## sphalerite zinc(II) selenide, point defect Cu_Zn
HSE06 results
remark: less sure for a partly filled d or f shell; the host's gap may be too narrow; this method missed its lab check
transition level above valence band (0/-1): 0.68 eV
transition level below conduction band (0/-1): 1.74 eV
lab value: ZnSe (F-43m): defect level below the conduction band 1.98 eV (single crystal, for Cu, acceptor, Cu on Zn site, singly negative to neutral); ZnSe (zinc blende, F-43m): defect level above the valence band 0.75 eV (for Cu, acceptor)